With B3LYP-D4/C-PCM, we obtain for the first intermediate (INT1) of the OH⁻-induced Si-Si bond cleavage in Si(OH)₃-SiH₂SiH₃ (silicon cluster model) in water (3 further explicit waters, etchant at 1 mol/L, associative path; at this point: adduct) a length of the Si–Si bond to the leaving group of 2.368 Å.
Calculations on the intermediate in the aqueous oxidation of the Si-Si bond of Si(OH)3-SiH2F (a cluster model of silicon) by peracetic acid (3 further explicit waters, etchant at 1 mol/L, multistep oxidation; at this point: with the bond whole) with B3LYP-D4/C-PCM yield a length of the Si–Si bond to the leaving group of 2.349 Å.
With B3LYP-D4/C-PCM, we obtain for the first transition state in the aqueous cleavage of the Si-Si bond of Si(SiH3)3-SiH3 (a cluster model of silicon) by water (helped by H3PO4) (3 further explicit waters, etchant at 1 mol/L, associative path; at this point: Si-O forms and 2 H transfers) a length of the Si–Si bond to the leaving group of 2.561 Å, a magnitude of the imaginary wavenumber of 522 1/cm, a Si-O distance (forming bond) of 1.939 Å and a forming bond–leaving group bond angle of 177 degrees.
With B3LYP-D4/C-PCM, we obtain for the first intermediate in the aqueous cleavage of the Si-Si bond of SiH2(OH)-SiH3 (a cluster model of silicon) by F⁻ with NH4⁺ (3 further explicit waters, etchant at 1 mol/L, its parts already together, associative path; at this point: adduct) a length of the Si–Si bond to the leaving group of 2.360 Å, a new Si–F bond length of 1.857 Å and a ∠(new bond, bond to LG) of 90 degrees.